[MACE-MPA-0 (machine-learned potential)] ordered Hf0.5Zr0.5N (#187), point defect Hf_{Zr}^0, supercell size: 36 atoms, reference: pure elements: defect formation energy = -0.14 eV
[GGA-PBE] Sn4GeSeTe4 (#160): formation energy = -0.27 eV atom⁻¹
[HSE] tin(IV) oxide, slab cut parallel to the (001) plane, ca. 8 Å thick, outermost tin exchanged for vanadium: largest local magnetic moment (spin contribution) = 1.033 μB
[PBE+D3(BJ)] ScNbS2Se2 (#156), point defect S_{Se}^0 (next to 3 Sc), cell size N_atoms = 24: average outward breathing displacement of the defect's nearest neighbours = -0.044 Å, greatest distance moved by any host atom = 0.066 Å
[r²SCAN] W2Mo (#164), (10-10)-oriented surface, t_film = 15.4 Å: surface energy γ = 3.61 J/m2
[DFT-LDA] SnO (Pmn21), sheet, 1 layer: hole effective mass (harmonic mean over directions) = 0.830 m_0
[revPBE] ordered PbS0.5Te0.5 (#166), point defect Cl_{S}, 1-in-7 replacement (remark: doubtful: it includes the strain energy of another functional's geometry): substitution energy E_sub = -0.52 eV
[DFT-LDA] InPS4 (#82), point defect In_{P}^0, cell size N_atoms = 30: average outward breathing displacement of the defect's nearest neighbours = 0.383 Å, greatest distance moved by any host atom = 0.427 Å
[HSE06@PBE] Cd2HgSSe2 (Imm2), (100) surface, 6.4 Å film: calculated direct gap Eg,dir = 1.996 eV
[GGA-PBEsol] Ga3AlN2P2 (#8), (010)-oriented surface, t_film = 7.0 Å: ionisation energy = 5.47 eV
[GGA-PBEsol] MgGa2GeN4 (I-4), neutral Ge vacancy, 40-atom cell: average outward breathing displacement of the defect's nearest neighbours = 0.357 Å, greatest distance moved by any host atom = 0.358 Å
[GGA-PBE] Mo3Ni (#221), (111)-oriented surface, t_film = 6.6 Å: workfunction = 4.79 eV
[r²SCAN] niobium(III) nitride (#109), (110)-oriented surface, t_film = 7.1 Å: surface energy γ = 2.96 J/m2
[GGA-PBEsol] ordered NbAs1.5P0.5 (#8): formation energy = -0.63 eV atom⁻¹
[GGA-PBE] BeZnS2 (#160), (11-20)-oriented surface, t_film = 9.0 Å (remark: doubtful: it includes the strain energy of another functional's geometry): surface energy γ = 0.38 J/m2
[r²SCAN+D3(BJ)] monoclinic indium(II) selenide, free-standing 2D crystal, 2 monolayers: calculated direct gap Eg,dir = 2.052 eV [expt.: bulk InSe (rhombohedral, R3m): smallest direct gap = 1.35 eV]
[HSE] ordered Si0.75Ge0.25O2 (#5): calculated band gap = 6.74 eV
[r²SCAN] Os4Cd3Si3 (#12), (100)-oriented surface, t_film = 21.0 Å: mean NN distance = 2.513 Å, slab thickness between the outermost nuclei = 19.59 Å, closest atom–atom distance = 2.354 Å
[SevenNet-0 (machine-learned potential)] CsCd4As3 (R-3m), neutral As vacancy (4-fold site), 32-atom cell, from the pure elements: defect formation energy = 0.82 eV
[HSE06@PBE] SnSi3 (Pmn21), (100) surface, 6.0 Å film, hydrogen-capped: ionisation energy = 5.13 eV
[PBE+D3(BJ)] PbSn3O8 (#65), (010)-oriented surface, t_film = 6.9 Å: ionisation energy = 7.60 eV
[DFT-LDA] Co3Fe3P4 (#25): magnetic moment per atom = 0.40 μB per atom
[revPBE] CrFeCoSi (#216), (110)-oriented surface, t_film = 8.0 Å (remark: doubtful): DOS within ~0.2 eV of EF = 0.898 states/eV per atom, spin polarization ratio near the Fermi energy = 6.29 %, largest local magnetic moment (spin contribution) = 2.577 μB
[GGA-PBEsol] In5GaAs2P4 (#1): effective mass of electrons = 0.03 m_0
[PBE+U+D3(BJ)] H2CuSO5 (#2) (remark: doubtful): largest local magnetic moment (spin contribution) = 0.747 μB
[r²SCAN+rVV10] La3Sn4 (P21/m), Ge substituting for Sn (next to 7 La and 2 Sn), 1 in 16: DOS within ~0.4 eV of EF = 0.438 states/eV per atom
[GGA-PBEsol] Fe6Ni2As3P (Pm): DOS within ~0.4 eV of EF = 0.862 states/eV per atom, spin polarization ratio near the Fermi energy = -45.80 %, largest local magnetic moment (spin contribution) = 1.805 μB, Fe3NiP2–Fe3NiAs2 mixing energy (Pmn21 endmembers as reference) = 2.776 meV/atom
[r²SCAN] Rb2PdC2 (#164), point defect B_{C}, (0001)-oriented, in-plane biaxial strain of -0.75%, 1 of 12 sites doped (remark: doubtful): net spin magnetic moment per cell = 1 μB
[GGA-PBEsol] MoSnSi (#153): average volume per atom = 16.2 Å³ per atom
[AM05] fluorite-type cobalt disilicide, (111)-oriented surface, t_film = 18.4 Å: DOS within ~0.2 eV of EF = 0.475 states/eV per atom
[GGA-PBEsol] Ge3Si3N8 (P-6): calculated maximum gap around the Fermi energy = 3.179 eV, calculated ε(lowest unoccupied) − ε(highest occupied) = 3.179 eV
[GGA-PBEsol] CoAl5 (#10), (001)-oriented surface, t_film = 6.5 Å: DOS within ~0.2 eV of EF = 0.590 states/eV per atom